DFT results

At the r²SCAN level, tetragonal ZrPt$_5$Ga$_2$ (I4/mmm) shows a formation energy from the elements of -0.85 eV atom⁻¹.
According to r²SCAN, monoclinic Na$_2$Y(CO$_3$)$_2$(OH) (C2/c) has a V/N of 11.5 A^3/atom.
According to r²SCAN, cubic Y$_3$InO$_6$ (Ia$\bar{3}$) has a total magnetic moment per atom of 0.00 Bohr magnetons per atom.
At the VASP (PBEsol) with Borisov's relation level, Ag(0.12% Sn) alloy with 80 nm grains separated by Σ5(100) twist boundaries shows an activation energy Q$_{GB}$ for silver self-diffusion at the as-annealed coverage of 0.581 eV, a solute remaining in the grains of 0.120 at% and a segregation energy ΔE$_{seg}$ of -0.0580 eV.
According to r²SCAN, the (0 0 1) surface plane of tetragonal Ca$_2$CuNiN$_2$ (P4$_2$/mnm) (another termination) has a surface formation energy of 1.70 J/m^2.
According to VASP (PBEsol with hybrid band edges), GaAs grown at 400 °C with anion share 0, incorporating 25% AlAs and 10^18.55 beryllium atoms per cm³ has a log10 of the p-type carrier density in 1/cm³ of 18.00 and a dopant supersaturation of 0.328 eV.
According to PBE, tetragonal KCoS$_2$ (P4/nmm) has a formation energy from the elements of -0.59 eV atom⁻¹.
At the DFT code (PBEsol) level, Si: the Si(001) surface with 2 Ge, 1 Si and 2 H added, structure 51c585 shows an E − E$_{start}$ of -0.27 eV.
At the PBEsol level, hexagonal LaGaAl (P$\bar{6}$m2) shows a total magnetic moment per atom of 0.00 Bohr magnetons per atom.
At the RPBE level, the (001) surface of La2PdAu (Pmma) shows an energy of nitrogen adsorption with the revised Perdew–Burke–Ernzerhof (RPBE) functional of -0.79 eV.
At the r²SCAN level, the (1 1 0) surface plane of tetragonal LiPN$_2$ (I$\bar{4}$2d) shows an ionization potential (IP) of 6.32 eV.
At the r2SCAN+rVV10 level, tetragonal Ag$_2$HgO$_2$ (I4/mmm) shows a ρ of 9.56 g/cm3, an energy above the convex hull of competing phases of 122 meV atom⁻¹, a cohesive energy per atom of 2.73 eV atom⁻¹ and a DOS at the Fermi level of 0.22 per eV per atom.